First-principles data

crystal; space group; case; method; remark; result
PtAl2; Fm-3m; free-standing 1.25 nm thick (110) film, 6 atomic layers, 300 K, current along [1-10], by projection on atomic spheres; DFT (r2SCAN); -; "fraction of the ballistic conductance carried by layer 1 from the top (Al/Pt) 16.3 %; fraction of the ballistic conductance carried by layer 2 from the top (Al/Pt) 17.2 %; fraction of the ballistic conductance carried by layer 3 from the top (Al/Pt) 16.5 %"
titanium disilicide (TiSi₂); Fddd; isolated 1.24 nm thick (111) slab, a the shortest and c the longest lattice parameter, 20-atomic-layer film, Si-terminated top and bottom by a cut 0.28 Å above the next Si layer, N coverage of 4.4 atoms/nm² as an ordered layer on the top face, temperature 300 K, transport direction [11̄0], partitioned by atomic-sphere projection; DFT (r2SCAN); -; "fraction of the ballistic conductance carried by layer 12 from the top (Si) 1.3 %; fraction of the ballistic conductance carried by layer 13 from the top (Si) 1.4 %; fraction of the ballistic conductance carried by layer 14 from the top (Si) 1.1 %; fraction of the ballistic conductance carried by layer 15 from the top (Si) 1.3 %; fraction of the ballistic conductance carried by layer 16 from the top (Ti) 14.3 %; fraction of the ballistic conductance carried by layer 17 from the top (Ti) 12.7 %"
AlCu₃; Pmmn; free-standing [001] nanowire (d = 0.64 nm), with a < b, 12 atoms per repeat unit (Al₃Cu₉), T = 300 K, current along the wire axis, by projection onto atomic spheres; DFT (r2SCAN); "partly reconstructed from the ideal cut; another spin state competes"; ballistic conductance fraction at undercoordinated sites 92.0 %
tungsten carbide (WC); P6̄m2; isolated 3.03 nm thick (101̄0) slab, 24 atomic layers thick, different top and bottom surfaces, topmost layer C, current flow along [0001] at 300 K, from projections on atom-centered spheres; DFT (r2SCAN); "magnetic here, unlike the bulk, perhaps spuriously; functionals differ widely on its moments; another spin state competes"; "fraction of the ballistic conductance carried by layer 13 from the top (C) 0.7 %; fraction of the ballistic conductance carried by layer 14 from the top (W) 4.3 %; fraction of the ballistic conductance carried by layer 15 from the top (C) 0.7 %; fraction of the ballistic conductance carried by layer 16 from the top (W) 3.9 %; fraction of the ballistic conductance carried by layer 17 from the top (C) 0.6 %; fraction of the ballistic conductance carried by layer 18 from the top (W) 3.3 %"
Os2Al3; I4/mmm; free-standing 0.67 nm thick (101) film, 11 atomic layers, both faces Al-terminated and cut 0.59 Å above the next Al layer, 300 K, current along [010], by projection on atomic spheres; DFT (r2SCAN); -; "fraction of the ballistic conductance carried by layer 1 from the top (Al) 1.5 %; fraction of the ballistic conductance carried by layer 2 from the top (Al) 3.0 %; fraction of the ballistic conductance carried by layer 3 from the top (Os) 29.3 %; fraction of the ballistic conductance carried by layer 4 from the top (Os) 14.2 %; fraction of the ballistic conductance carried by layer 5 from the top (Al) 1.6 %; fraction of the ballistic conductance carried by layer 6 from the top (Al) 0.9 %"
titanium nitride (TiN); Fm3̄m; free-standing [110] nanowire (d = 1.58 nm), 62 atoms per unit cell, composition Ti₃₁N₃₁, T = 300 K, transport along the wire axis, projected onto atomic spheres; DFT (r2SCAN); magnetic here, unlike the bulk, perhaps spuriously; ballistic conductance fraction at undercoordinated sites 45.0 %
Ta2Si; I4/mcm; free-standing 1.76 nm thick (101) film, 27 atomic layers, both faces Ta-terminated and cut 0.34 Å above the next Si layer, 300 K, current along [1-1-1], by projection on atomic spheres; DFT (r2SCAN); -; "fraction of the ballistic conductance carried by layer 7 from the top (Ta) 5.5 %; fraction of the ballistic conductance carried by layer 8 from the top (Si) 0.2 %; fraction of the ballistic conductance carried by layer 9 from the top (Ta) 4.3 %; fraction of the ballistic conductance carried by layer 10 from the top (Ta) 3.8 %; fraction of the ballistic conductance carried by layer 11 from the top (Si) 0.2 %; fraction of the ballistic conductance carried by layer 12 from the top (Ta) 4.3 %"
osmium monosilicide (OsSi); Pm3̄m; isolated 1.03 nm thick (100) slab, 7 atomic layers, Si-terminated on both sides, T = 300 K, transport along [010], projected onto atomic spheres; DFT (r2SCAN); "magnetic here, unlike the bulk, perhaps spuriously; functionals differ widely on its moments"; "fraction of the ballistic conductance carried by layer 1 from the top (Si) 13.3 %; fraction of the ballistic conductance carried by layer 2 from the top (Os) 22.5 %; fraction of the ballistic conductance carried by layer 3 from the top (Si) 5.1 %; fraction of the ballistic conductance carried by layer 4 from the top (Os) 18.3 %"
diplatinum silicide (Pt₂Si); I4/mmm; isolated 3.08 nm thick (001) slab, 21 atomic layers, Si-terminated on both sides, T = 300 K, transport along [010], projected onto atomic spheres; DFT (r2SCAN); -; "fraction of the ballistic conductance carried by layer 7 from the top (Si) 0.9 %; fraction of the ballistic conductance carried by layer 8 from the top (Pt) 9.3 %; fraction of the ballistic conductance carried by layer 9 from the top (Si) 1.0 %; fraction of the ballistic conductance carried by layer 10 from the top (Pt) 9.0 %; fraction of the ballistic conductance carried by layer 11 from the top (Si) 0.9 %"
Pt2Al3; P-3m1; free-standing 1.25 nm diameter [0001] nanowire, 40 atoms per repeat, as Al24Pt16, 300 K, current along the wire, by projection on atomic spheres; DFT (r2SCAN); -; ballistic conductance fraction at undercoordinated sites 68.0 %
hafnium disilicide (HfSi₂); Cmcm; free-standing [100] nanowire (d = 1.3 nm), 30 atoms per unit cell, composition Hf₁₀Si₂₀, T = 300 K, transport along the wire axis, projected onto atomic spheres; DFT (r2SCAN); partly reconstructed from the ideal cut; ballistic conductance fraction at undercoordinated sites 70.0 %
IrSi; Pnma; free-standing 1.94 nm thick (100) film, 21 atomic layers, both faces Si-terminated and cut 1.00 Å above the next Ir layer, 300 K, current along [010], by projection on atomic spheres; DFT (r2SCAN); -; "fraction of the ballistic conductance carried by layer 7 from the top (Si) 0.6 %; fraction of the ballistic conductance carried by layer 8 from the top (Ir) 12.9 %; fraction of the ballistic conductance carried by layer 9 from the top (Si) 0.5 %; fraction of the ballistic conductance carried by layer 10 from the top (Si) 0.5 %; fraction of the ballistic conductance carried by layer 11 from the top (Ir) 13.0 %"